{"formula": "Cs3CeF7", "sg": "Cm", "xc": "r²SCAN", "energy offset between the first and second valence bands [eV]": 0.00}